First-principles data

| formula | system | functional | remark | I_IR per cell (E ⊥ surface) [km/mol] |
|---|---|---|---|---|
| α-cristobalite SiO2(101) surface with 4.9 single silanol groups per nm² | band of the twist of SiH2 bonded to I and O (mixed with the rock of SiH2 bonded to I and O; one mode per cell) at the reacting site before the step O-SiH2I* + H2O → O-SiH2(OH)* + HI (earlier: SiH2I2 binds at O-H and loses I as HI), 1.6 nm² surface cell | r2SCAN+rVV10 | not checked against measurements | 9.2 |